compound & space group & case & theory & remark & result & measured \\
\hline
Cu2CrGaO4 & C2/m & Ni substituting for Cu, 1 in 8 & PBEsol & - & net spin magnetisation per cell 1 μB; largest local spin magnetic moment μ$_{spin}$ 2.439 μB & - \\
rhombohedral Fe$_{2}$Ba$_{3}$O$_{8}$ & R$\bar{3}$m, no. 166 & - & r2SCAN & - & magnetic moment per atom 0.5 Bohr magnetons per atom & - \\
monoclinic ZrHf$_{3}$C$_{2}$N$_{2}$ & C2/m, no. 12 & - & TM & - & DOS near E$_{F}$ (about ±0.2 eV) 0.235 states/eV per atom & - \\
tetragonal SnHg$_{2}$SiAs$_{4}$ & I$\bar{4}$, no. 82 & Al replacing Hg (Al$_{\mathrm{Hg}}$) (site 2 of 2), on 1 of 8 sublattice sites & PBEsol & - & substitutional energy -0.2 eV & - \\
monoclinic Zn$_{8}$BS$_{9}$ & Cm, no. 8 & two dopants in close proximity & r2SCAN & - & shortest B···B pair distance d$_{min}$ 4.439 Å & - \\
Mn2Fe2Co & Cm & - & MACE-MPA-0 (machine-learned potential) & - & atomic volume 11 Å³ per atom & - \\
Co3Al4 & R-3m & - & PBEsol+DMFT & - & maximum PM-phase persistent d-shell moment 0.165 μB; largest instantaneous d-shell magnetic moment 1.338 μB; quasiparticle mass enhancement 1.345 & - \\
LaPd9In2 & P4/mmm & Mg substituting for In, 1 in 4 & HSE06 & - & substitutional energy 0.1 eV & - \\
B2 ZnSc & Pm$\bar{3}$m, no. 221 & (110) surface plane, film 4.7 angstroms in thickness & LDA & - & computed energy gap 0.0 eV & - \\
NbGeAs & P4/nmm & (100) surface, 7.1 Å film & PBEsol & - & work function φ 4.5 eV & - \\
orthorhombic AlGa$_{2}$Sr & Pnma, no. 62 & - & PET-OMat-S (machine-learned potential) & - & heat of formation -0.4 eV atom⁻¹ & - \\
beta-Cr$_{2}$N & P$\bar{3}$1m, no. 162 & (10$\bar{1}$0) surface plane, film 12.3 angstroms in thickness & HSE06 & - & computed energy gap 0.0 eV & bulk Cr2N (P-31m): band gap 0 eV (metallic, no gap) \\
hexagonal AgPdZr & P6$_{3}$/mmc, no. 194 & (11$\bar{2}$0) surface plane, film 7.1 angstroms in thickness & r2SCAN+D3(BJ)+SOC & doubtful: it includes the strain energy of another functional's geometry & surface energy per unit area 1.8 J/m2 & - \\
rhombohedral AgTi$_{3}$S$_{6}$ & R$\bar{3}$, no. 148 & - & HSE06 & doubtful: it includes the strain energy of another functional's geometry & heat of formation -1.3 eV atom⁻¹ & - \\
cubic Ru$_{2}$MnAs & Fm$\bar{3}$m, no. 225 & - & PBEsol & - & elastic Debye temperature θ$_{D}$ 439.7 K & - \\
Al3PAs2 & P63mc & (10-10) surface, 10.3 Å film & HSEsol & - & E$_{vac}$ − E$_{CBM}$ 3.7 eV & - \\
trigonal In$_{3}$Y$_{9}$O$_{2}$ & P$\bar{3}$m1, no. 164 & Pb replacing In (Pb$_{\mathrm{In}}$) (site 1 of 2), on 1 of 6 sublattice sites & PBEsol & - & DOS near E$_{F}$ (about ±0.4 eV) 0.792 states/eV per atom & - \\
rhombohedral AlCr$_{2}$C & R$\bar{3}$m, no. 166 & (11$\bar{2}$0) surface plane, film 7.0 angstroms in thickness & r2SCAN & - & average nearest-neighbour interatomic distance 2.116 Å; slab thickness between the outermost nuclei 5.763 Å; shortest interatomic contact 1.925 Å & - \\
tetragonal LiFrPo & P4/nmm, no. 129 & (100) surface plane, film 7.7 angstroms in thickness & HSE06 & - & average nearest-neighbour interatomic distance 3.167 Å; slab thickness between the outermost nuclei 5.658 Å; shortest interatomic contact 2.822 Å & - \\
LaLuTa2N4O2 & Fmm2 & - & LDA & doubtful: it includes the strain energy of another functional's geometry & heat of formation -2.2 eV atom⁻¹ & - \\
tetragonal Co$_{2}$RuTa & I4/mmm, no. 139 & neutral Ta vacancy (V$_{\mathrm{Ta}}$), relative to the pure elements, supercell of 32 atoms & vdW-DF-cx & doubtful: it includes the strain energy of another functional's geometry & defect formation enthalpy ΔH$_{f}$ 4.5 eV & - \\
tetragonal FeNb$_{2}$ & I4/mcm, no. 140 & (100) surface plane, film 6.0 angstroms in thickness & MEAM (force field) & - & surface energy per unit area 2.0 J/m2 & - \\
orthorhombic Cu$_{5}$MnGe$_{2}$ & Amm2, no. 38 & - & PBEsol & not the ground state & atomic volume 12 Å³ per atom & - \\
rhombohedral MgK$_{2}$C$_{2}$O$_{6}$ & R$\bar{3}$m, no. 166 & neutral Mg vacancy (V$_{\mathrm{Mg}}$), 44-atom supercell & HLE17 & - & net spin magnetisation per cell 2.003 μB; largest local spin magnetic moment μ$_{spin}$ 0.117 μB & - \\
HgZn2S2Se & P3m1 & Ag substituting for Hg, 1 in 4 & r2SCAN & - & substitutional energy 0.7 eV & - \\
triclinic ZnAgIrLa$_{2}$ & P$\bar{1}$, no. 2 & neutral Ag-on-Ir antisite (Ag$_{\mathrm{Ir}}$), 30-atom supercell & r2SCAN & - & mean outward relaxation of the nearest neighbours around the defect 0.084 Å; largest displacement of a host atom 0.231 Å & - \\
monoclinic In$_{2}$Ag$_{2}$Au$_{7}$ & C2/m, no. 12 & neutral Au vacancy (V$_{\mathrm{Au}}$) (11-fold site), relative to the pure elements, supercell of 33 atoms & PET-OMat-S (machine-learned potential) & - & defect formation enthalpy ΔH$_{f}$ 0.5 eV & - \\
NiAs-type NiTe & P6$_{3}$/mmc, no. 194 & - & HSE06 & - & computed energy gap 0.0 eV & - \\
HfSc$_{5}$N$_{4}$ & - & (100)-oriented film, ≈13-Å-thick layer with the outermost Sc substituted by Bi, indices in the ordered crystal's lattice basis & LDA & - & work function φ 4.0 eV & - \\
orthorhombic Al$_{3}$GaSb$_{4}$ & Amm2, no. 38 & neutral Sb vacancy (V$_{\mathrm{Sb}}$) (next to 2 Al and 2 Ga), relative to the pure elements, supercell of 32 atoms & PET-OMAD-S (machine-learned potential) & - & defect formation enthalpy ΔH$_{f}$ 3.0 eV & - \\
RhPtGe & F-43m & (110) surface, 10.1 Å film & r2SCAN & - & work function φ 4.9 eV & - \\
hexagonal InCuCa & P$\bar{6}$2m, no. 189 & - & r2SCAN+SOC & - & DOS near E$_{F}$ (about ±0.2 eV) 0.518 states/eV per atom & - \\